Formula & Symmetry & System & Method & Maximum change in position of a host atom [Å] \\
\hline
cubic PtRb$_2$I$_6$ & - & neutral I$_{i}$ center, calculated in a cell of 36 atoms & PBE & 0.108 \\
AlGa$_3$N$_3$As & P3m1 & neutral N$_{i}$ center, calculated in a cell of 48 atoms & PBEsol & 1.119 \\
TiS$_2$ & P-3m1 & neutral Ti$_{i}$ center, calculated in a cell of 27 atoms & PBE+D3(BJ) & 0.102 \\
TiSiO$_4$ & F-43m & neutral Ti$_{i}$ center, calculated in a cell of 24 atoms & PBEsol & 0.745 \\
AlZr$_3$N & Cmcm & neutral V$_{Zr}$ center (15-fold site), calculated in a cell of 30 atoms & PBE & 0.139 \\
cotunnite-type SrH$_2$ & Pnma & neutral Li$_{i}$ center, calculated in a cell of 24 atoms & r2SCAN & 0.380 \\
ordered Ga$_{0.5}$Al$_{0.5}$Sb & C2/m & neutral H$_{i}$ center, calculated in a cell of 32 atoms & r2SCAN & 0.247 \\
CdI2-type FeI$_2$ & - & neutral Fe$_{i}$ center, calculated in a cell of 24 atoms & rev-vdW-DF2 & 2.417 \\
wurtzite Si$_{0.5}$Ge$_{0.5}$ & P6$_3$mc & neutral Si$_{i}$ center, calculated in a cell of 48 atoms & PBE & 2.531 \\
Si-III & - & neutral N$_{i}$ center, calculated in a cell of 32 atoms & r2SCAN & 0.770 \\
Rh2O3(III)-type In$_2$O$_3$ & - & neutral O$_{i}$ center, calculated in a cell of 40 atoms & r2SCAN & 0.668 \\
ordered AlSe$_{0.875}$S$_{0.125}$ & Cm & neutral Li$_{i}$ center, calculated in a cell of 32 atoms & PBE+D3(BJ) & 0.159 \\
Ta$_2$YLaO$_8$ & P2 & neutral O$_{i}$ center, calculated in a cell of 24 atoms & PBEsol & 0.751 \\
trigonal Cd3SSeTe & P3m1 & neutral Cd self-interstitial, 24 atoms per supercell & PBE & 0.159 \\
GaAl2BAs4 & Pm & neutral As vacancy (site 2 of 4), 32-atom cell & r2SCAN & 0.412 \\
rock-salt RbI & - & neutral Cu$_{i}$ center, calculated in a cell of 32 atoms & PBE & 0.145 \\